1. ScAl (space group Pm-3m), freestanding 0.95-nm-thick (110)-oriented thin film, number of atomic layers N = 4: PBEsol on rescaled r²SCAN geometries (remark: this method missed its lab check on elements' work functions) work function 3.52 eV
2. clean Pd(111) surface after uptake of 5.1 Cl atoms/nm², 0.79 nm² slab cell: rev-vdW-DF2//r²SCAN+rVV10 (remark: its electronic state is in doubt; r2SCAN+rVV10 missed its lab check on level shifts; r2SCAN+rVV10's magnetism here may be an artefact) work function 5.77 eV, Δφ vs. the unmodified surface 0.27 eV
3. P adatom overlayer on Al/Ru-terminated RuAl(110), slab cell with a surface area of 1.01 nm²: rev-vdW-DF2 work function at a coverage of 1.0 per nm² 4.96 eV, average Bader charge per adsorbate at a coverage of 1.0 nm⁻² -0.38 e, work function at a coverage of 3.9 per nm² 5.12 eV, average Bader charge per adsorbate at a coverage of 3.9 nm⁻² -0.37 e, work function at a coverage of 5.9 per nm² 5.24 eV, average Bader charge per adsorbate at a coverage of 5.9 nm⁻² -0.31 e
4. CHC adlayer on the Al/Cu-terminated (001) surface of η2-CuAl (axis setting b < c < a), slab cell with a surface area of 1.23 nm²: rev-vdW-DF2 (remark: the surface itself rearranges) work function at a coverage of 4.1 per nm² 3.93 eV, average Bader charge per adsorbate at a coverage of 4.1 nm⁻² -1.52 e, work function at a coverage of 5.7 per nm² 3.69 eV, average Bader charge per adsorbate at a coverage of 5.7 nm⁻² -1.58 e, work function at a coverage of 8.1 per nm² 3.38 eV, average Bader charge per adsorbate at a coverage of 8.1 nm⁻² -1.45 e
5. Pt2Al3 (space group P-3m1), freestanding 1.9-nm-thick (10-10)-oriented thin film, 16 atomic layers, symmetric Al termination: r2SCAN (remark: this method missed its lab check on elements' work functions) work function 3.94 eV
6. Pd2Al3 (space group P-3m1), freestanding 0.8-nm-thick (10-10)-oriented thin film, 7 atomic layers, symmetric Al termination: r2SCAN (remark: this method missed its lab check on elements' work functions) work function 4.04 eV
7. Al3Hf (space group I4/mmm), freestanding [100]-oriented nanowire, 1.05 nm in diameter,, D0₂₂ structure, 20 atoms per repeat, Al15Hf5: PBEsol on rescaled r²SCAN geometries (remark: this method missed its lab check on elements' work functions; partly reconstructed from the ideal cut) work function 4.04 eV
8. NbSi2 (space group P6_222), freestanding [2-1-10]-oriented nanowire, 1.18 nm in diameter,, 36-atom Nb12Si24 repeat unit: PBEsol on rescaled r²SCAN geometries (remark: this method missed its lab check on elements' work functions; partly reconstructed from the ideal cut) work function 4.20 eV
9. clean Ir(100) surface after uptake of 10.2 N atoms/nm², 1.18 nm² slab cell: RPBE//r²SCAN+rVV10 (remark: a rebuilt layer, which a real surface needn't reach; r2SCAN+rVV10 missed its lab check on level shifts) work function 5.46 eV, Δφ vs. the unmodified surface 0.06 eV
10. W2N (space group I4_1/amd), freestanding 0.75-nm-thick (101)-oriented thin film, slab of 12 atomic layers with two tungsten-terminated surfaces, each cleaved 0.94 Å above the subsurface N/W layer: r2SCAN (remark: this method missed its lab check on elements' work functions; magnetic here, unlike the bulk, perhaps spuriously) work function 4.56 eV
11. initially bare Ag(111), after adsorbing 3.5 S per nm², 0.86 nm² cell: rev-vdW-DF2//r²SCAN+rVV10 (remark: r2SCAN+rVV10 missed its lab check on level shifts) work function 5.74 eV, Δφ vs. the unmodified surface 1.01 eV
12. RhSi (space group P2_13), freestanding [111]-oriented nanowire, 1.3 nm in diameter,, 84-atom Rh42Si42 repeat unit: RPBE on rescaled r²SCAN geometries (remark: this method missed its lab check on elements' work functions; partly reconstructed from the ideal cut) work function 4.57 eV
13. Al3Ir (space group P6_3/mmc), freestanding [2-1-10]-oriented nanowire, 0.95 nm in diameter,, 20-atom Al15Ir5 repeat unit: r2SCAN (remark: this method missed its lab check on elements' work functions) work function 4.42 eV
14. N-adsorbed NiSi(010) (14.2 atoms/nm² on the bare surface, Pnma setting with b shortest), 1.13 nm² slab cell: RPBE//r²SCAN+rVV10 (remark: a rebuilt layer, which a real surface needn't reach; the starting surface has a lower form) work function 4.85 eV, Δφ vs. the unmodified surface 0.30 eV
15. initially bare Ru(10-10), after adsorbing 6.5 H per nm², 0.92 nm² cell: RPBE//r²SCAN+rVV10 (remark: its electronic state is in doubt; r2SCAN+rVV10 missed its lab check on level shifts; r2SCAN+rVV10's magnetism here may be an artefact) work function 5.18 eV, Δφ vs. the unmodified surface 0.62 eV